gaseous AlH2(N(CH3)2), 10 Pa in 100 Pa of N2; unimolecular rate theory on PBE0-D3(BJ) (remark: the same calculation in ωB97M-V missed its lab check on main-group rates); base-10 logarithm of the total one-step unimolecular dissociation rate in s⁻¹ at 100 °C -10.1; base-10 logarithm of the total one-step unimolecular dissociation rate in s⁻¹ at 200 °C -4.4; base-10 logarithm of the total one-step unimolecular dissociation rate in s⁻¹ at 300 °C -1.0; base-10 logarithm of the total one-step unimolecular dissociation rate in s⁻¹ at 400 °C 1.1; thermal decomposition temperature, defined by k = 0.01 s⁻¹ for total one-step unimolecular decomposition 265 °C
clean (110) surface of tungsten, reaction W-[C2H6Si]* + HfCl4 → W-HfCl3* + [C2H6Si]Cl* at a full inhibitor layer of dichlorodimethylsilane (bound by SiMe2Cl2 → SiC2H6* + 2 Cl*; 2.0 per nm²), supercell area 1.48 nm², p_gas = 10 Pa; transition-state theory on rev-vdW-DF2//r²SCAN+rVV10 (remark: not checked against measurements; from a constrained structure, not a true saddle; the product can fall back, so it assumes a further step that takes 1 s; with estimated vibrations); log10 of net reaction events per site per second at 150 °C, disregarding competing reactions -25.5; log10 of net reaction events per site per second at 250 °C, disregarding competing reactions -23.3; log10 of net reaction events per site per second at 350 °C, disregarding competing reactions -21.8
WC (space group P-6m2), unsupported (0001) film with a thickness of 1.28 nm, made, 9-atomic-layer slab, W termination on both surfaces, 300 K, current ∥ [1-100]; r2SCAN meta-GGA (remark: not checked against measurements); ballistic-limit G/W 6.49 G₀/nm; ballistic conductance per unit cross-sectional area 0.394 ×10¹⁵ S/m²; Sharvin conductance per unit area relative to the bulk value 1.49; electrical conductivity normalized to the bulk value for the same constant relaxation time 1.48
regular C-C bond with added 2 F near the interface of SiO2 on the polar faces of 4H-SiC (model 4), 1.1 Å into the 4H-SiC from its (0001) silicon-face interface with SiO2 (interface 1); HSE06 hybrid DFT (remark: one site in one model; the passivant doesn't stay bonded at the defect; the defect moves or rebonds away from this site); net spin magnetic moment in charge state -1 1 μ_B; Hirshfeld spin on the main spin-bearing atom, C, q = -1 0.57 μ_B
F on O's site in amorphous In-Ga-Zn oxide (In:Ga:Zn = 1:3:2), at an O site originally bonded to Ga at 1.84 Å, Ga at 1.85 Å, Zn at 1.99 Å; HSE06 hybrid DFT (remark: a learned potential made the glass; not checked against measurements; one site in one model; the ion has left its site, so it's more like an interstitial near a neutral vacancy); E_c − ε(+/-) -0.19 eV
RuSi (space group Pm-3m), C migration by the interstitial mechanism, at the highest saddle for diffusion in three dimensions, C next to 3 Si and 2 Ru; r2SCAN meta-GGA; C Bader charge -1.53 e; C Bader volume 9.4 Å^3
bare TiN(100), reaction [C6H6N]* + MoCl5 → Cl* + [C6H6N]MoCl4 at a full inhibitor layer of aniline (bound by aniline → C6H6N* + ½ H2; 4.5 per nm²), 1.78 nm² cell, gas at 10 Pa; transition-state theory on rev-vdW-DF2//r²SCAN+rVV10 (remark: not checked against measurements; from a constrained structure, not a true saddle; in the adsorbed product the ligand only bridges to the surface; its electronic state is in doubt; other bonds change too; the adsorbed precursor is ionized, so this holds only at about one per cell; the top may be a constrained point on the way into the layer; with estimated vibrations); log10 of net reaction events per site per second at 250 °C, disregarding competing reactions -13.3; log10 of net reaction events per site per second at 400 °C, disregarding competing reactions -10.7; log10 of net reaction events per site per second at 550 °C, disregarding competing reactions -9.1
gas-phase reaction e + CuHF → CuH + F⁺ + 2e; CCSD(T)//ωB97X-D3(BJ) (remark: not checked against measurements); E_th (thermochemical, 0 K) 20.65 eV
I-substituted ZnO (P63mc, O-site dopant fraction 6.25%, dopant concentration 2.6×10²¹ cm⁻³), neutral dopants in a periodic supercell, undoped r2SCAN lattice parameters, without SOC; HSE06 on r²SCAN geometries (remark: not checked against measurements); Bloch spectral weight of the unfolded band at the Fermi level E_F 70 %; I character of the band at the Fermi surface 1.9 %; host band weight on the substitution site before doping (at the Fermi surface) 3.6 %
the reaction CH2CHCH2* → CH2CH* + CH2* on Si-terminated PtSi(011) (axes b < a < c); rev-vdW-DF2; length of the breaking C-C bond at the TS 2.19 Å; modulus of the imaginary harmonic frequency of the transition structure on a rigid slab 458 cm⁻¹; net charge on the adsorbate at the saddle point (Bader partitioning) -1.25 e; zero-point energy correction to the forward activation energy -0.12 eV
monoclinic HfO2 (space group P21/c), As_Hf, charge -2, spin 1/2, about C1 symmetry, nucleus: O with 3 Hf at 2.05 to 2.14 Å, 2.37 Å from the atom with the most spin; r²SCAN on HSE06 geometries (remark: this charge is never the stable one); eQV_zz/h at the ¹⁷O nucleus 0.70 MHz; Voronoi atomic spin population ρ 0.044 electrons
a free-standing (100) film of 6 cation layers cut from non-polar orthorhombic (Pbcn) ZrO2, indexed on a 5.0 × 5.6 × 5.2 Å cell, at +3% biaxial strain, bare; HSE06 on r²SCAN+rVV10 geometries (remark: not checked against measurements; the Pbcn crystal isn't quite a minimum; the k-mesh can miss a band edge); electron affinity E_vac − E_C (bulk E_C, avg. of both faces) 2.66 eV
Co/Si-terminated CoSi(100) with one Co atom 0.1 Å below the surface replaced by B; rev-vdW-DF2 (remark: this method missed its lab check on pure metals; the clean slab may be magnetic); ΔE for host + BH3(g) → host with B replacing one Co + 3/2 H2(g) + Co(s, ferromagnetic) 0.25 eV
GaAs (space group F-43m), Ga-site Sb at the (111) ESF, charge state 0; r²SCAN (VASP); relaxation volume Ω_rel in the bulk-like region distant from the fault 21.1 Å^3
an isolated pair of neutral Ru and W atoms, lowest electronic state found, relative to the separate atoms; scalar-relativistic ωB97M-V (remark: not checked against measurements); two-body interaction energy at 0.8 Å separation 636.4 eV; two-body interaction energy at 0.9 Å separation 371.9 eV; two-body interaction energy at 1 Å separation 219.5 eV
rutile MgF2 (space group P42/mnm), Cl on F's site; HSE06 hybrid DFT; emission FWHM at 300 K for electron capture in charge state +1 0.75 eV
reaction cyclo[CH2CH2CHCHCH]* → CpH* + H* on Si-terminated hexagonal MoSi2(10-11); optB88-vdW//rev-vdW-DF2 (remark: the same calculation in rev-vdW-DF2 missed its lab check); activation energy from the adsorbed reactant 1.04 eV
Y + Cd system (two neutral atoms in free space), unrestricted formalism, lowest electronic state obtained; scalar-relativistic CCSD(T) (remark: unlike r2SCAN's); difference between the numbers of majority- and minority-spin electrons at 0.6 Å 3; difference between the numbers of majority- and minority-spin electrons at 0.8 Å 1; difference between the numbers of majority- and minority-spin electrons at 0.9 Å 1; difference between the numbers of majority- and minority-spin electrons at 1 Å 1; difference between the numbers of majority- and minority-spin electrons at 2.6 Å 1
CH3CH2CH2(ads) → CH3CH2CH(ads) + H(ads) on the Ir(111) surface; RPBE//rev-vdW-DF2; activation energy from the adsorbed reactant 0.31 eV
bond scission of adsorbed SiI2OCH3 that gives CH3O* and SiI2* on the Si-terminated (10-12) surface of NbSi2; optB88-vdW//rev-vdW-DF2 (remark: the same calculation in rev-vdW-DF2 missed its lab check); activation energy from the adsorbed reactant 0.26 eV
formation of Mo((CH3)3CN)* and (CH3)3CN* from Mo((CH3)3CN)2* on the Mo(110) slab; r²SCAN+rVV10//rev-vdW-DF2 (remark: the same calculation in rev-vdW-DF2 missed its lab check; a ligand is bound by another atom than usual; the saddle is mainly another motion than the bond's breaking); activation energy from the adsorbed reactant 0.53 eV
product adduct in the gas-phase ligand-exchange reaction of Rh(CH2CHCH2)3 with SiCl4 to give Rh(CH2CHCH2)2Cl and SiCl3CH2CHCH2, multiplicity: singlet; ωB97M-V//ωB97X-D3(BJ) (remark: not checked against measurements); enthalpy change from the free reactants at 298 K -35.8 kJ/mol
amorphous Al2O3 with 7.2 OH per 100 Å² of surface, reaction GaCl3 → GaCl2* + Cl*, supercell area 1.11 nm², p_gas = 10 Pa; transition-state theory on ωB97M-V//r²SCAN+rVV10 (remark: r2SCAN+rVV10 missed its lab check on sticking probabilities; a higher saddle may lie on the way; includes a surface proton's move; one patch of a glass that a learned potential made; other bonds change too; the product can fall back, so it assumes a further step that takes 1 s; the slab has a lower form); log10 of net reaction events per site per second at 150 °C, disregarding competing reactions -3.9; log10 of net reaction events per site per second at 250 °C, disregarding competing reactions -3.2; log10 of net reaction events per site per second at 350 °C, disregarding competing reactions -2.8; log10 of net reaction events per site per second at 450 °C, disregarding competing reactions -2.5
OCHNCHCO on Cu(111); rev-vdW-DF2; d(O_ads–Cu_surf), shortest 2.01 Å; d(C_ads–Cu_surf), shortest 2.04 Å; d(N_ads–Cu_surf), shortest 1.98 Å; maximum O-C bond length within the adsorbate 1.30 Å; length of the C–C bond in the adsorbed state 1.40 Å; C–H bond distance in the adsorbate 1.10 Å
amorphous SiOCN (hydrogen content 11 at.%, cell composition Si40O40N18C10H14), reaction Si-C + H2 → Si-H + H-C of one molecule with one Si-C bond, at one 1.98 Å bond picked for a low transition state, with the attacked Si bonded to 2 O, 1 N and 1 C, and the leaving C to 2 H and 2 Si at angles of 97°, 109° and 140° to the bond; PBE0-D3(BJ) on r²SCAN+rVV10 geometries (remark: the glass is a bond-switching model); calculated Γ-point band gap of the cell before the molecule is introduced 6.46 eV; calculated E_g(Γ) of the cell in the reactant complex 6.54 eV; calculated E_g(Γ) at the transition state 6.11 eV; calculated product-state energy gap of the cell at the Gamma point 6.58 eV
O_i defect in amorphous In-Ga-Zn oxide, cation ratio In:Ga:Zn = 1:1:4, at a site where it rests at charge 0 as a peroxide ion, with O bonded to Zn at 2.03 Å, Zn at 2.10 Å, Zn at 2.11 Å, and O bonded to Zn at 1.96 Å, In at 2.26 Å; DD-PBE0 (remark: a learned potential made the glass; not checked against measurements, and a related check on crystals missed; one site in one model); E_c − ε(0/2-) 1.11 eV; ε(0/2-) − E_v 2.18 eV
Ru(0001), with a quarter layer of O in hcp hollows (2×2), surface Ru atom (bonded to O and 9 Ru, and to Cl of the adsorbate; 1.1 Å below the adsorbate-free surface's top heavy atom; one of 2 alike) beside reacted SnCl4 (split into Cl3Sn (on O and Ru) and Cl (on Ru)), coverage 0.99 per nm²; r²SCAN+rVV10 (remark: other products may be lower); d(Ru–O) 2.02 Å; smallest bonded Ru–Ru distance 2.55 Å; largest bonded Ru–Ru distance 2.86 Å; Ru–Cl(ads) bond length 2.51 Å
BN (space group F-43m), C on B's site, charge +1, no free-carrier scattering, 1e20 defects/cm³; PBEsol (partly with r²SCAN force constants) + T-matrix and Boltzmann transport (remark: the same calculation in r2SCAN missed its lab check on dopants that give free carriers; the defect's scattering is probably a little low); average inverse relaxation time for phonon-defect scattering at 3 THz 0.0033 ns⁻¹; average inverse relaxation time for phonon-defect scattering at 4 THz 0.012 ns⁻¹; average inverse relaxation time for phonon-defect scattering at 6 THz 0.074 ns⁻¹; average inverse relaxation time for phonon-defect scattering at 8 THz 0.26 ns⁻¹; average inverse relaxation time for phonon-defect scattering at 12 THz 1.7 ns⁻¹; average inverse relaxation time for phonon-defect scattering at 16 THz 7.0 ns⁻¹
electron-induced heterolytic cleavage CHClBrI → CHClI⁺ + Br⁻ in the gas phase; r²SCAN-D4//ωB97X-D3(BJ) (remark: not checked against measurements); E_th (thermochemical, 0 K) 7.06 eV
diamond-cubic Ge, S_Ge, uncharged defects at 1E20/cm3, 300 K, relaxation-time approx.; PBEsol (partly with r²SCAN force constants) + T-matrix and Boltzmann transport (remark: the same calculation in r2SCAN missed its lab check; rough, as its electronic state depends on the k-points; the host's gap nearly or wholly closes in this functional; the force constants are rough); phonon frequency at 50% thermal conductivity accumulation 0.99 THz; MFP below which phonons contribute 50% of the lattice thermal conductivity 530 nm
B + Re system (two neutral atoms in free space), unrestricted formalism, lowest electronic state obtained; scalar-relativistic MP2 (remark: unlike r2SCAN's); difference between the numbers of majority- and minority-spin electrons at 0.9 Å 0.00
diamond cubic Si (space group Fd-3m), Se on Si's site, net spin 1 μB at charge +1 and 0 μB at charge 0; HISS (remark: this method missed its lab check); ε(+/0) − E_v 1.19 eV; E_c − ε(+/0) 0.23 eV [measured: Si (Fd-3m): defect level below the conduction band 0.3067 eV (for Se, donor, optical ionisation energy), defect level below the conduction band 0.3 eV (for Se, donor, neutral substitutional Se (B-center), DLTS)]